Q: What does GGA-PBEsol give for a neutral arsenic-on-iron antisite in AsFeO4 in C2 (24-atom host supercell)?
A: The net spin magnetization integrated over the cell is 5 μ_B and the maximum atom-resolved spin moment is 3.687 μ_B.

Task: estimate the r²SCAN-L result for a silver atom occupying an yttrium lattice site in thortveitite-type O7Si2Y2 (doped with 25% silver).
Answer: net spin magnetization integrated over the cell 2 μ_B and maximum atom-resolved spin moment 0.723 μ_B

Q: What does GGA-PBEsol give for an antimony atom occupying a silver lattice site in delafossite AgInO2 in R-3m (on 1 of 7 sublattice sites) (remark: doubtful: the moment doesn't fit the electron count, so bands are partly filled on this k-mesh)?
A: The net spin magnetization integrated over the cell is 1.334 μ_B and the maximum atom-resolved spin moment is 0.178 μ_B.

Q: What does r2SCAN meta-GGA give for a selenium atom occupying a bromine lattice site in ordered Cs0.75Rb0.25Br in Im-3m (on 1 of 16 sublattice sites)?
A: The net spin magnetization integrated over the cell is 0.999 μ_B and the maximum atom-resolved spin moment is 0.495 μ_B.

Task: estimate the B1WC result for a neutral Ga vacancy (site 1 of 6) in Ga6N4PAs in P3m1 (36-atom cell) (remark: doubtful: the moment doesn't fit the electron count, so bands are partly filled on this k-mesh).
Answer: net spin magnetization integrated over the cell 1.49 μ_B and maximum atom-resolved spin moment 0.346 μ_B

Task: estimate the r2SCAN meta-GGA result for a neutral molybdenum-on-tellurium antisite in ordered MoS1.5Te0.5 in C2/m (24-atom host supercell).
Answer: net spin magnetization integrated over the cell 2 μ_B and maximum atom-resolved spin moment 2.014 μ_B

Q: What does SCAN+rVV10 give for Re substituting for Si (site 1 of 5) in SiC in P3m1 (1 in 20)?
A: The net spin magnetization integrated over the cell is 1.068 μ_B and the maximum atom-resolved spin moment is 0.797 μ_B.

Q: What does GGA-PBEsol give for the neutral phosphorus self-interstitial in Al7As5P2 in I-4m2 (70-atom host supercell)?
A: The net spin magnetization integrated over the cell is 1 μ_B and the maximum atom-resolved spin moment is 0.156 μ_B.

Task: estimate the TASK result for a neutral lithium interstitial in Cl6K2SnSr in R3 (30-atom host supercell).
Answer: net spin magnetization integrated over the cell 1 μ_B and maximum atom-resolved spin moment 0.417 μ_B

Task: estimate the GGA-PBEsol result for a copper atom occupying a nickel lattice site (site 1 of 3) in CoFe3Ni3Pt in Fmmm (doped with 16.7% copper) (remark: doubtful).
Answer: net spin magnetization integrated over the cell 23.18 μ_B

Q: What does GGA-PBEsol give for an indium atom occupying a calcium lattice site (8-fold site) in Ca4IrO6 in R-3c (on 1 of 16 sublattice sites)?
A: The net spin magnetization integrated over the cell is 3 μ_B and the maximum atom-resolved spin moment is 0.415 μ_B.

Task: estimate the r2SCAN meta-GGA result for a neutral oxygen vacancy defect (site 3 of 8) in Mo3Na2O16Te3 in C2 (24-atom host supercell).
Answer: net spin magnetization integrated over the cell 2 μ_B

Task: estimate the r2SCAN meta-GGA result for a neutral oxygen vacancy defect (site 3 of 3) in FeNbO6Sr2 in P2_1/c (40-atom host supercell) (remark: not the ground state).
Answer: net spin magnetization integrated over the cell 18 μ_B and maximum atom-resolved spin moment 3.960 μ_B

Task: estimate the DFT-LDA result for NaMg7C12 in C2/m (close pair) (remark: doubtful).
Answer: net spin magnetization integrated over the cell 0.310 μ_B and maximum atom-resolved spin moment 0.049 μ_B

Task: estimate the GGA-PBEsol result for a tantalum atom occupying a gallium lattice site in chalcopyrite CuGaS2 (on 1 of 8 sublattice sites).
Answer: net spin magnetization integrated over the cell 1.926 μ_B and maximum atom-resolved spin moment 1.015 μ_B

Task: estimate the r2SCAN meta-GGA result for a neutral arsenic vacancy defect (next to 4 Al) in Al3As2GaP2 in Pm (32-atom host supercell).
Answer: net spin magnetization integrated over the cell 0.999 μ_B and maximum atom-resolved spin moment 0.058 μ_B

Q: What does r2SCAN meta-GGA give for Ga substituting for Zn (site 3 of 3) in MgCd2Zn3Te6 in Pm (1 in 12) (remark: doubtful)?
A: The net spin magnetization integrated over the cell is 0.500 μ_B and the maximum atom-resolved spin moment is 0.123 μ_B.

Q: What does r2SCAN meta-GGA give for Si substituting for P in ScAgP2O7 in C2 (1 in 6)?
A: The net spin magnetization integrated over the cell is 1 μ_B and the maximum atom-resolved spin moment is 0.246 μ_B.

Q: What does PBE0 give for a silicon atom occupying a tellurium lattice site in wurtzite MgTe in P6_3mc (on 1 of 18 sublattice sites)?
A: The net spin magnetization integrated over the cell is 2 μ_B and the maximum atom-resolved spin moment is 0.403 μ_B.

Q: What does mBEEF give for a silicon atom occupying a tungsten lattice site in wolframite-type MgO4W (on 1 of 4 sublattice sites)?
A: The net spin magnetization integrated over the cell is 2 μ_B and the maximum atom-resolved spin moment is 0.645 μ_B.

Task: estimate the r²SCAN+D3(BJ)-ATM result for the neutral cesium self-interstitial in Cs3FH2 in P-3m1 (24-atom host supercell).
Answer: net spin magnetization integrated over the cell 1 μ_B and maximum atom-resolved spin moment 0.035 μ_B

Q: What does r2SCAN meta-GGA give for a silicon atom occupying a boron lattice site in BCa2FN2 in Pnma (on 1 of 8 sublattice sites)?
A: The net spin magnetization integrated over the cell is 1 μ_B and the maximum atom-resolved spin moment is 0.151 μ_B.

Task: estimate the rMS-RPBEl result for a neutral mercury-on-sodium antisite in Br4HgNa2 in Cmmm (28-atom host supercell).
Answer: net spin magnetization integrated over the cell 1 μ_B and maximum atom-resolved spin moment 0.396 μ_B

Task: estimate the r²SCAN+rVV10 result for a palladium atom occupying a tantalum lattice site in O8Ta2Zn3 in C2/c (on 1 of 4 sublattice sites).
Answer: net spin magnetization integrated over the cell 1 μ_B and maximum atom-resolved spin moment 0.407 μ_B